We ran RPBE + transition-state theory with r²SCAN vibrations on a vacancy on the Zr sublattice at the Si-terminated (010) surface of CrB-type ZrSi (ideal cut, lowest-energy termination) (remark: the same calculation in r2SCAN missed its lab check on pure metals' adatoms) and found that its log10 of the in-plane defect diffusivity perpendicular to [001] in cm²/s at 300 °C is -24.9, its lg(δD) for surface mass transport, δD in cm³/s, T = 100 °C, across [001], stoichiometric crystal is -70.5, its lg(δD) for surface mass transport, δD in cm³/s, T = 300 °C, across [001], stoichiometric crystal is -48.5 and its lg(δD) for surface mass transport, δD in cm³/s, T = 400 °C, across [001], stoichiometric crystal is -42.5.